compound & symmetry & system & method & remark & result \\
\hline
In2Ga2AsP2Sb & P2 & - & optB88-vdW & - & highest Γ-point phonon frequency of the simulation cell 296.8 1/cm; enthalpy of mixing ΔH$_{mix}$ from the Cmm2 end members In$_2$Ga$_2$P$_3$Sb and In$_2$Ga$_2$As$_3$Sb 3.011 meV atom⁻¹ \\
orthorhombic ZnSr$_2$O$_3$ & Pnma, no. 62 & +1% (100) biaxial strain & r²SCAN & - & strain energy per atom 1.395 meV atom⁻¹; ⟨σ$_∥$⟩ (tension positive) 1.500 GPa \\
ScPt5S & P4/mmm & - & LDA & - & heat of formation -0.64 eV atom⁻¹ \\
monoclinic SnGaInZnN$_4$ & Pm, no. 6 & - & PET-OMAD-S (machine-learned potential) & without LO-TO splitting & highest Γ-point phonon frequency 650 1/cm \\
Zr3NiIn2 & P-3m1 & - & PET-OMat-S (machine-learned potential) & - & volume per atom 20.5 Å³/atom \\
orthorhombic Zn$_4$MgSe$_4$Te & Imm2, no. 44 & - & PET-MAD-S 1.6 (machine-learned potential) & - & G$_{Hill}$ 25.48 GPa; Young's modulus E in the Hill approximation 66.12 GPa; ν (Hill average) 0.297; longitudinal wave speed c$_L$ in a polycrystal 4.235 km s⁻¹; aggregate shear-wave velocity V$_S$ 2.274 km s⁻¹; Debye characteristic temperature from elastic data 260.0 K \\
tetragonal CdBa$_2$Te$_2$F$_2$ & P$\bar{4}$m2, no. 115 & constrained to the Ba$_2$ZnTe$_2$F$_2$ lattice & HSE06 & - & average nearest-neighbor distance 2.710 Å; average distance from the Cd site to its 4 nearest neighbors 2.811 Å \\
NiAuSn & I4/mmm & - & AM05 & - & density of electronic states g(E) within roughly 0.2 eV on either side of the Fermi level 0.653 states/eV per atom \\
tetragonal TiTaGe & I4/mmm, no. 139 & - & vdW-DF2 & - & density of electronic states g(E) within roughly 0.2 eV on either side of the Fermi level 0.596 states/eV per atom \\
Al2SiS & I-42d & - & MS2 & - & direction-averaged hole mass m$_h$ (harmonic mean) 0.651 mₑ \\
MgMn2Hg2Te5 & Imm2 & - & HSE06 & not the ground state & calculated bandgap 1.14 eV \\
monoclinic ZnMgK$_2$STe$_2$ & Cm, no. 8 & - & r²SCAN & - & volume per atom 30.8 Å³/atom \\